{"formula": "Cu", "sg": "Fm-3m", "case": "interstitial C at the 1/2⟨110⟩ edge dislocation, Burgers vector 1/2⟨110⟩, line along ⟨112⟩, glide plane (111), one defect per 8.7 Å of line", "xc": "GGA-PBEsol", "shortest interatomic distance to C at the core [Å]": 1.89, "Löwdin Q(C), core site [e]": -1.38, "core-centre distance of the minimum-energy site [Å]": 5.8, "excess Voronoi volume of its most stable site in the clean dislocation core [%]": 4.5}
{"formula": "a-InGaZnO₄ (cooling rate 3 K/ps)", "case": "Zn atom (bonded to 4 O; 2.95 Å from the defect) at interstitial H (charge -1; as a hydroxyl; nearest metals In at 2.3 Å, Ga at 2.5 Å, In at 2.5 Å, Ga at 2.8 Å and Zn at 3.0 Å)", "xc": "HSE06 on r²SCAN geometries", "remark": "such values missed their lab check; a learned potential made the glass; metals trap two of the electrons, and in HSE06 such forms are almost never as stable as charge +1", "⁶⁷Zn quadrupolar coupling constant C_Q [MHz]": 24.1}
{"formula": "the reaction Mo(C2H5)I3* + H* → MoI3* + C2H6* on Mo(110)", "xc": "harmonic transition-state theory on optB88-vdW//rev-vdW-DF2", "remark": "the same calculation in rev-vdW-DF2 missed its lab check on barriers; a bond is so stretched that an adsorbate may be little more than its pieces; further bonds break past the saddle", "log10 of the site-normalized backward rate constant in s⁻¹ at unit coverages, 300 °C": 5.7}
{"formula": "a free-standing (101) film of 5 cation layers cut from tetragonal (P42/nmc) Hf0.5Zr0.5O2", "case": "indexed on a 3.6 × 3.6 × 5.2 Å cell, Hf and Zr in alternate planes, 2×1 cell, bare", "xc": "r²SCAN+rVV10", "remark": "not checked against measurements", "mean cation–O bond length for 3-coordinate O at the surface [Å]": 2.23, "avg. Bader charge of surface O (CN = 3) [e]": -1.34, "mean cation–O bond length for 4-coordinate O at the surface [Å]": 2.20, "avg. Bader charge of surface O (CN = 4) [e]": -1.33}
{"formula": "a-In–Ga–Zn–O with cation ratio In:Ga:Zn = 4:2:3", "case": "O atom (bonded to 1 In and 3 Zn at 1.92 to 2.16 Å), non-defective cell, melt-quench realization 6", "xc": "HSE06 on r²SCAN geometries", "remark": "such values missed their lab check; a learned potential made the glass; the sign means little, as η is near 1", "¹⁷O quadrupole coupling constant (C_Q) [MHz]": -1.82}
{"formula": "an O vacancy with added 2 F near the interface of amorphous HfO2 on amorphous InGaZnO4", "case": "2.4 Å into the amorphous InGaZnO4 from interface 1", "xc": "HISS", "remark": "one site in one model; shallow levels aren't counted; includes a wider rearrangement of the stack", "stable defect charge from VBM to CBM of amorphous InGaZnO₄ [e]": 0.00}
{"formula": "bare α-Al₂O₃ (0001) substrate", "case": "Si atom (in I3Si; bonded to 3 I, and to O of the surface) of reacted SiI4 (split into I3Si (on Al and O) and I (on Al)), at a coverage of 0.73/nm²", "xc": "r²SCAN ΔSCF on r²SCAN+rVV10 geometries", "remark": "not checked against measurements; other products may be lower", "EB(Si 2p3/2) − EB(Si 2p3/2 of Si bonded to 4 I in gas-phase SiI₄) [eV]": -0.95, "Si 2p3/2 initial-state shift vs. Si bound to 4 I in SiI₄(g) [eV]": -0.39, "final-state component ΔE_final of the Si 2p3/2 shift from Si bonded to 4 I in SiI₄ gas [eV]": -0.56}
{"formula": "(101) facet of SiO₂ in the α-cristobalite phase capped with 4.9 Cl per nm²", "case": "surface O atom (bonded to 2 Si; 1.9 Å below the surface's top heavy atom; one of 4 alike)", "xc": "HSE06 ΔSCF on r²SCAN+rVV10 geometries", "remark": "its lab check passed, but had no case like this", "oxygen 1s ionisation energy referred to the vacuum level and calibrated against one measured line [eV]": 538.46, "O 1s relative binding energy (substrate line set to zero) [eV]": 0.05}
{"formula": "2H-WS2", "sg": "P63/mmc", "case": "B on W's site, with the pure elements as reservoirs", "xc": "r²SCAN+rVV10 with HSE06 band edges", "remark": "not checked against measurements", "formation energy ΔEf with the Fermi level at the center of the bandgap [eV]": 5.06, "q minimizing the formation energy E_f(q) at EF = Eg/2 above the VBM [e]": -1}
{"formula": "polar orthorhombic (Pca21) HfO2 with Zr on 50% of the cation sites, with the dopants filling adjacent cation planes in turn, normal to the polar phase's c axis", "case": "stress-free, Hf16Zr16O64 cell", "xc": "HSE", "mean static dielectric constant at fixed strain": 22.6, "static relative permittivity εr along the long axis a at constant strain": 19.7, "constant-strain static dielectric constant, b-axis component": 24.6, "static dielectric constant parallel to the polarization axis c at constant strain": 23.6}
{"formula": "nitrogen substituting for oxygen in amorphous indium gallium zinc oxide (In:Ga:Zn = 3:2:1)", "case": "on the oxygen site formerly bound to gallium at 1.87 Å, zinc at 2.04 and 2.09 Å and indium at 2.10 Å, Fermi energy at the conduction band edge, with respect to ½N₂ and ½O₂", "xc": "HSE", "remark": "a learned potential made the glass; not checked against measurements, and a related check on crystals missed; one site in one model", "formation energy in charge state -1 [eV]": 3.94}
{"formula": "(0001) face of 4H-SiC with a single OH on every outermost silicon", "case": "reaction OH* + aniline → NHPh* + H2O, in-plane cell area 0.98 nm², pressure of the gas 10 Pa", "xc": "transition-state theory on rev-vdW-DF2//r²SCAN+rVV10", "remark": "not checked against measurements; on the hexagonally stacked one of this polytype's two terraces; with estimated vibrations", "Arrhenius activation energy for desorption of the gaseous product at 250 °C [eV]": 0.45, "lg(k_des/s⁻¹) for gaseous product desorption, T = 250 °C": 12.2}